Simulation summary

[DFT-r2SCAN] Ca2MgO3 (10-11) surface (P-3m1), outermost layer a half-occupied layer of Ca, subsurface O and Ca, from the bulk band edges: ionization potential = 3.83 eV
[DFT-HSE06] β-Sr2SiO4 (10-1) surface, outermost layer 2 O, subsurface O, from the bulk band edges: ionization potential = 6.42 eV